DFT results

ordered Hg0.5Cd0.5Se in Cm by r2SCAN+rVV10 → 46 component of the elastic stiffness tensor in Voigt notation -0.2 GPa
Ga4PdIr3Ca2 in P-4m2 by DFT-r2SCAN → average Bader volume per Ca atom 13.4 Å3, average Bader volume per Ir atom 26.1 Å3, average Bader volume per Pd atom 20.0 Å3, average Bader volume per Ga atom 14.3 Å3
BiAu2 in I4/mmm by DFT-r2SCAN → unscreened intraband plasma energy 6.84 eV, smallest eigenvalue of the unscreened plasma frequency tensor 6.64 eV, ħω of the lowest plasmon 10.63 eV, plasmonic quality factor −ε_1/ε_2 at 633 nm 0.47, solar absorptivity of the opaque material 28 %, light transmittance τ_v of a 10 nm layer 12 %
C8H8OS2 in P-1 by r2SCAN+rVV10 → energy above the ground-state hull 167 meV/atom, cohesive energy per atom 4.81 eV/atom, volumetric mass density 1.60 g cm⁻³
SnAs2O7 in P21/c by DFT-r2SCAN → theoretical energy band gap 3.59 eV
Au2SrSiTe4 in I222 by DFT-HSE06 → theoretical energy band gap 0.47 eV
TiRh3Al2 in P4/mmm by DFT-r2SCAN → E_f -1.04 eV/atom
Al2ZnNi5 in I4/mmm by DFT-r2SCAN → imaginary part of the interband dielectric function at 0.5 eV 82, imaginary part of the interband dielectric function at 0.75 eV 49, imaginary part of the interband dielectric function at 1 eV 31, imaginary part of the interband dielectric function at 1.25 eV 20, imaginary part of the interband dielectric function at 1.5 eV 19, imaginary part of the interband dielectric function at 2 eV 17
MnBaGe in P4/nmm by DFT-r2SCAN → solar absorptivity of the opaque material 57 %, light transmittance τ_v of a 10 nm layer 25 %, hyperbolic spectral bandwidth Δ(ħω) 0.00 eV, mean interband ε″ (800–2500 nm) 10
Ca5MnO6 in C2/m by r2SCAN+U → Pugh's ductility index (B/G) 1.60, longitudinal sound velocity 7.82 km/s, shear wave velocity 4.56 km/s, average speed of sound 5.06 km/s, Debye temperature 636 K, minimum lattice thermal conductivity 1.7 W/m-K
Al4InAg3Ba2 in P-4m2 by DFT-r2SCAN → E_f -0.26 eV/atom
Pd4Mg2La3 in C2/m by DFT-r2SCAN → E_f -0.72 eV/atom
La10Sn3As3 in P-62m by DFT-r2SCAN → normalized volume derivative of the magnetic moment, (V/M)(dM/dV) 7.46, bulk modulus −V(∂P/∂V) 54.3 GPa
ZnCoMn2 in P4mm by r2SCAN with spin–orbit coupling → spin magnetization 0.22 T
ReCaKH9 in Pnma by DFT-r2SCAN → real relative permittivity (n² − k²) at 633 nm 1.1, ε_2 at 633 nm 5.7
potassium cuprate(III) in Cmcm by DFT-r2SCAN → energy offset between the first and second valence bands 0.03 eV
ordered Hg0.75Zn0.25Se in I-42m by r2SCAN+rVV10 → absorption cross section per unit volume of a small sphere in water from 400 to 700 nm 9.9 μm²/μm³, absorption cross section per unit volume of a small sphere in water from 700 to 1350 nm 2.5 μm²/μm³
Ir2MnZr3 in P4/mmm by DFT-r2SCAN → manganese electric field gradient (V_zz) 1.61 ×10²¹ V/m², η_Q(Mn) 0.00, abs(C_Q) for Mn 12.8 MHz, Mn NQR frequency ν_NQR (highest line) 3.84 MHz
MgV3O7 in Pnma by r2SCAN+U → vanadium 3d occupation number per atom 3.0, barycentre of the filled part of the V 3d band referenced to the valence band edge E_v -3.45 eV, oxygen 2p occupation number per atom 4.9, barycentre of the filled part of the O 2p band referenced to the valence band edge E_v -3.99 eV
CePbK2Br8 in P2/m by r2SCAN+rVV10 → potassium 3p occupation number per atom 6.0, barycentre of the filled part of the K 3p band referenced to the valence band edge E_v -12.26 eV, lead 6s occupation number per atom 2.0, barycentre of the filled part of the Pb 6s band referenced to the valence band edge E_v -6.53 eV, lead 6p occupation number per atom 1.3, cerium 5d occupation number per atom 2.0
Ti2Ir5AlB2 in P4/mbm by DFT-r2SCAN → mean Bader effective charge Q_B of Ti 1.61 e, mean Bader effective charge Q_B of Ir -1.13 e, mean Bader effective charge Q_B of Al 2.22 e, mean Bader effective charge Q_B of B 0.10 e
CsTlZrF6 in P312 by DFT-r2SCAN → cesium 5p occupation number per atom 6.0, barycentre of the filled part of the Cs 5p band referenced to the valence band edge E_v -5.25 eV, thallium 6s occupation number per atom 1.9, barycentre of the filled part of the Tl 6s band referenced to the valence band edge E_v -1.43 eV, thallium 6p occupation number per atom 0.3, barycentre of the filled part of the Tl 6p band referenced to the valence band edge E_v -2.66 eV
PtCuNaO4 in C2/m by r2SCAN+U → largest spin magnetic moment in an atom-centered sphere 0.70 μ_B, energy by which the best altermagnetic configuration is favored over the best non-altermagnetic one -34 meV per magnetic atom
MgLa14Sr in P4/mmm by DFT-r2SCAN → magnetization M 0.03 μB per atom